Simulation summary

GGA-PBEsol gives Al$_4$CN$_2$O (I$\bar{4}$2m) a lowest ω$_{opt}$(Γ) (< 0 if imaginary) of 298.7 1/cm, a mean electronic dielectric constant ε$_∞$ of 5.116, a long-wavelength refractive index n$_∞$ averaged over polarisation directions of 2.262 and a birefringence Δn (n$_e$ − n$_o$) of -0.015.
SevenNet-0 (machine-learned potential) predicts that Y4GaN5 (Immm) has an E$_f$ of -1.35 eV/atom.
MACE-MPA-0 (machine-learned potential) predicts that AuPt (R$\bar{3}$m) has a V/N of 16.7 Å³/atom.
LAK gives B$_2$NP (P$\bar{4}$m2) (+0.8% biaxial strain in the (001) plane) a V/N of 9.0 Å³/atom.
r²SCAN predicts that Cu$_2$Y$_2$Mg$_2$As$_3$P (Cm) has a calculated electronic band gap of 0.51 eV.
DFT-LDA predicts that Ca4Ru (Pm-3m) (remark: without LO-TO splitting) has a top zone-centre optical mode of 221 1/cm.
SevenNet-l3i5 (machine-learned potential) predicts that scheelite NbLuO$_4$ (I4$_1$/a) has an E$_f$ of -3.12 eV/atom.
r²SCAN+D3(BJ)-ATM predicts that Ba2LaO3F (P4/nmm) has a CBM effective mass of 0.76 mₑ.
HSE predicts that AlB$_4$P$_5$ (R3m) (remark: doubtful) has a calculated E$_g$^dir of 2.040 eV.
rev-vdW-DF2 gives CdCaPH (R$\bar{3}$m) a V/N of 19.0 Å³/atom.
BLYP gives Li$_6$PO$_5$F (F$\bar{4}$3m) a CBM effective mass of 0.68 mₑ.
PBEsol+SOC predicts that ReO3-type WO$_3$ (+2.4% biaxial strain in the (111) plane) has a total energy per atom referenced to zero strain of 14.71 meV atom⁻¹ and a mean in-plane normal stress in the tension-positive convention of 7.134 GPa.